Computed values

We ran transition-state theory on ωB97M-V//r2SCAN+rVV10 on the reaction O-[C3H9Si]* + Ta(NMe2)5 → O-Ta(NMe2)4* + [C3H9Si]NMe2 (Ta(NMe2)5 = pentakis(dimethylamido)tantalum) at a full inhibitor layer of (dimethylamino)trimethylsilane (bound by SiMe3(NMe2) + H* → SiC3H9* + C2H7N; 0.7 per nm²) on methylated amorphous SiO<sub>2</sub> with 2.8 Si-CH<sub>3</sub>/nm² and 1.4 OH/nm² (model of SiOCH) (lateral cell area 1.45 nm², under 10 Pa of gas) (remark: not checked against measurements; a higher saddle may lie on the way; from a constrained structure, not a true saddle; one patch of a glass that a learned potential made; the separated products may be too high; the slab may have a lower form; with estimated vibrations) and found that its log10 of the net rate per site in s⁻¹ at 150 °C, for this reaction in the absence of competing ones is -22.0, its log10 of the net rate per site in s⁻¹ at 250 °C, for this reaction in the absence of competing ones is -18.2 and its log10 of the net rate per site in s⁻¹ at 350 °C, for this reaction in the absence of competing ones is -15.6.